Computed values

According to HSEsol, AgNi3 (Pmm2, no. 25) has a calculated energy band gap of 0.0 eV.
At the GGA-PBEsol level, V2GaAlO8 (Cm, no. 8) shows a calculated energy band gap of 2.3 eV.
At the DD-r2SCANH level, Ag2ScNaCl6 (R3, no. 146) (P = 6 GPa) shows a calculated energy band gap of 5.6 eV.
At the GGA-PBEsol level, V3Mn5Co3Zn (P3m1) (on the lattice of Nb3Mn5Co3Zn) (remark: doubtful) shows a calculated energy band gap of 0.0 eV.
At the HSE level, LaSH (P-6m2, no. 187) (P = 6 GPa) shows a calculated energy band gap of 2.8 eV.
At the HSE level, BaMgS2 (Pmmn) shows a calculated energy band gap of 3.3 eV.
At the rMS-RPBEl level, AlGa4NAs4 (R3m) shows a calculated energy band gap of 0.0 eV.
At the SG4 level, LaBi2 (Pnma) shows a calculated energy band gap of 0.0 eV.
According to PBEsol+DMFT, Pt3RhLa2Si4 (P-4m2, no. 115) has a calculated energy band gap of 0.0 eV.
According to GGA-PBEsol, Sn4CSi3 (Amm2) (+1% biaxial strain in the (001) plane, other dimensions held) has a calculated energy band gap of 0.0 eV.
According to LDA (VWN), BiInS2 (R-3m, no. 166) (biaxially strained by +2.4% in the (0001) plane, cell otherwise fixed) has a calculated energy band gap of 0.0 eV.
According to HSE, ZnMgPb2S4 (Pmmm, no. 47) has a calculated energy band gap of 0.0 eV.
At the HSE06+D3 level, C6H6Cl2N2O (P-1, no. 2) shows a calculated energy band gap of 4.3 eV.
At the rVV10 level, C3H3N3S3 (P-1, no. 2) (P = 1 GPa) shows a calculated energy band gap of 1.7 eV.
According to HSE, Zr2PdCu (P4/mmm) has a calculated energy band gap of 0.0 eV.
According to HSE12s, Mn5B2 (C2/c, no. 15) (uniaxially strained by +3% along [010]) has a calculated energy band gap of 0.0 eV.